DFT results

compound, symmetry, system, functional, result
AlAs (aluminium arsenide), -, "complex formed by Te at the As position and Si at the Al position, defect charge 0, point group C3v", DFT (r2SCAN), "average Si–As bond length (3 bonds of the defect Si, 64-site supercell, single k-point) 2.408 Å; net integrated spin magnetization 0 Bohr magnetons"
CuAu-I ordered InGaAs2, P-4m2, "Si on Ga's site next to a vacancy of As, In and Ga in alternate (001) planes (the real alloy is mostly random), charge 0, Cs symmetry", HSE06 at r2SCAN's lattice, "average Si–As bond length (3 bonds of the defect Si, 64-site supercell, single k-point) 2.468 Å"